O_i point defect near the interface of a-HfO2 on a-Al2O3, 4.4 Å from interface 2 in a-HfO2, coordinated by 1 Hf and 2 O in the +2 charge state and by 3 Hf in the -2 charge state by HSE06 (remark: one site in one model) -> integrated spin density in charge state 0 0.00 μB, minimum bond length at the O atom (O–O bond), charge state 0 1.457 Å, IAO-based partial atomic charge on O at total charge 0 -0.42 e
an O vacancy near the interface of orthorhombic Hf0.5Zr0.5O2(100) on amorphous Al2O3, 3.9 Å into the amorphous Al2O3 from interface 2, at a site bonded to 3 Al by HSE06 (remark: one site in one model) -> integrated spin density in charge state +1 1 μB, shortest Al-Al distance across the vacancy in charge state +1 2.83 Å, max. Hirshfeld spin per atom (Al, q = +1) 0.20 μB
Si dangling bond (backed by two Si and one Ge) with added H near the interface of SiO2 on Si0.5Ge0.5(001) strained to Si, depth in Si0.5Ge0.5 = 0.8 Å, relative to interface 2 by HSE06 (remark: one site in one model) -> integrated spin density in charge state 0 0.00 μB
H_i point defect near the interface of a-Al2O3 on a-Si3N4, distance to interface 2 = 0.5 Å, in a-Al2O3, CN(O) = 1 at q = +1, CN(Al) = 2 at q = -1 by HSE06 (remark: one site in one model; its depth differs with its charge) -> integrated spin density in charge state -1 0.00 μB, shortest interatomic distance from the H atom to a bonded neighbour, Al, charge state -1 1.538 Å, IAO-based partial atomic charge on H at total charge -1 -0.28 e